First-principles data

Compound & Case & Method & Remark & Coverage-induced change in adsorption energy from the clean surface (positive if weaker) [eV] \\
\hline
OOH adsorbed on Rh(111) precovered with 9.9 CO per nm² & 1.01 nm² cell & r²SCAN+rVV10//rev-vdW-DF2 & the same calculation in rev-vdW-DF2 missed its lab check on clean surfaces; an adsorbed state may be short-lived; a bond is so stretched that an adsorbate may be little more than its pieces; includes a transfer of charge that depends on the cell, and is probably overstated; the slab's lower magnetic state isn't used & 0.21 \\
adsorbed Si atom on Si-precovered Mo(110), precoverage 11.4 × 10¹⁴ cm⁻² & cell cross-section 1.75 nm^2 & RPBE//rev-vdW-DF2 & the same calculation in rev-vdW-DF2 missed its lab check on clean surfaces; the clean surface's cell may differ in width & 0.26 \\
CH$_{2}$OH adsorbate on the Ru(0001) slab with a pre-existing adlayer of 1.9 Cp rings/nm² & cell cross-section 1.59 nm^2 & rev-vdW-DF2 & this method missed its lab check on clean surfaces; the clean surface's cell may differ in width & 0.17 \\